{"formula": "LiRuBi2O6", "sg": "R3, rhombohedral", "xc": "PBEsol", "remark": "not the ground state", "bulk modulus K [GPa]": 74}
{"formula": "In2Al4N3P3", "sg": "Cm, monoclinic", "xc": "PBEsol", "bulk modulus K [GPa]": 113}
{"formula": "Ti3GaB4", "sg": "Pmmm, orthorhombic", "xc": "PET-OMAD-S (machine-learned potential)", "bulk modulus K [GPa]": 186}
{"formula": "Ti3MoRh2", "sg": "P4/mmm, tetragonal", "xc": "PET-OMat-S (machine-learned potential)", "bulk modulus K [GPa]": 178}
{"formula": "BaAu2GaGe", "sg": "I-4m2", "xc": "PBEsol", "bulk modulus K [GPa]": 74}
{"formula": "HfPt2Ag", "sg": "P4/mmm", "xc": "PET-OMat-S (machine-learned potential)", "bulk modulus K [GPa]": 173}
{"formula": "HfTi3C2", "sg": "Pm", "xc": "PET-OMat-S (machine-learned potential)", "bulk modulus K [GPa]": 135}
{"formula": "BeCuGaSe3", "sg": "Cm, monoclinic", "xc": "PET-OMAD-S (machine-learned potential)", "bulk modulus K [GPa]": 69}
{"formula": "KTlSn2Br6", "sg": "R3, rhombohedral", "xc": "PBEsol", "bulk modulus K [GPa]": 19}
{"formula": "zinc-blende magnesium oxide", "xc": "PBEsol", "bulk modulus K [GPa]": 122, "lab value": "MgO (periclase, Fm-3m): bulk modulus 160 GPa (isothermal)"}
{"formula": "CaLaRhCo", "sg": "Amm2", "xc": "MACE-MPA-0 (machine-learned potential)", "remark": "doubtful: it relaxed to a cell whose proportions differ from the given one's by over 8%", "bulk modulus K [GPa]": 51}
{"formula": "Sc2PSe", "sg": "P4/mmm, tetragonal", "xc": "PET-OMAD-S (machine-learned potential)", "bulk modulus K [GPa]": 88}
{"formula": "Cu3TaS3Se", "sg": "R3m, rhombohedral", "xc": "PBEsol", "bulk modulus K [GPa]": 44}
{"formula": "Pd4Se3S5", "sg": "P3m1", "xc": "HSE06+D3(BJ)", "bulk modulus K [GPa]": 82}
{"formula": "TlAl3P4", "sg": "P3m1", "xc": "PBEsol", "bulk modulus K [GPa]": 78}
{"formula": "Sb3AsO4F4", "sg": "P1, triclinic", "xc": "rVV10", "bulk modulus K [GPa]": 17}
{"formula": "CsKNa2Te2", "sg": "P4mm, tetragonal", "xc": "PBEsol", "bulk modulus K [GPa]": 17}
{"formula": "Eu2Fe4AsP3", "sg": "Amm2, orthorhombic", "xc": "PET-OMat-S (machine-learned potential)", "bulk modulus K [GPa]": 82}
{"formula": "KTaN2", "sg": "I-42d, tetragonal", "xc": "PET-MAD-S 1.6 (machine-learned potential)", "bulk modulus K [GPa]": 53}
{"formula": "Hf2SnSb3", "sg": "P-4m2, tetragonal", "xc": "HSE06", "bulk modulus K [GPa]": 96}
{"formula": "Co10SiGe", "sg": "Imm2", "xc": "PBEsol", "remark": "doubtful: it relaxed to a cell whose proportions differ from the given one's by over 8%", "bulk modulus K [GPa]": 227}
{"formula": "SnPt2Se6", "sg": "P-3m1", "xc": "rVV10", "bulk modulus K [GPa]": 48}
{"formula": "K2LiAs", "sg": "R3m, rhombohedral", "xc": "optB88-vdW", "remark": "doubtful: it relaxed to a cell whose proportions differ from the given one's by over 8%", "bulk modulus K [GPa]": 15}
{"formula": "silver thiophosphate", "sg": "P-43m, cubic", "xc": "HSE06", "bulk modulus K [GPa]": 51}
{"formula": "Pd3Se2", "sg": "R32, rhombohedral", "xc": "MACE-MPA-0 (machine-learned potential)", "bulk modulus K [GPa]": 64}
{"formula": "Cs2K2BeSb2", "sg": "R-3m, rhombohedral", "xc": "PET-MAD-S 1.6 (machine-learned potential)", "bulk modulus K [GPa]": 12}
{"formula": "Cu3InGa2Te6", "sg": "Cm, monoclinic", "xc": "PET-OMAD-S (machine-learned potential)", "bulk modulus K [GPa]": 50}
{"formula": "HfO2", "sg": "C2/m", "xc": "PBEsol", "remark": "doubtful: two programs disagree under PBEsol", "bulk modulus K [GPa]": 185, "lab value": "HfO2 (PbCl2 type, Pnma): bulk modulus 340 GPa"}
{"formula": "Zr3Ti3Ge2As", "sg": "P-62m, hexagonal", "xc": "MACE-MPA-0 (machine-learned potential)", "bulk modulus K [GPa]": 147}
{"formula": "ZrSSe", "sg": "Pnma, orthorhombic", "xc": "r2SCAN", "bulk modulus K [GPa]": 78}
{"formula": "LiMgN3O6", "sg": "R3m, rhombohedral", "xc": "PBEsol", "bulk modulus K [GPa]": 38}
{"formula": "Y2Sc2InN5", "sg": "Immm, orthorhombic", "xc": "PET-OMAD-S (machine-learned potential)", "bulk modulus K [GPa]": 173}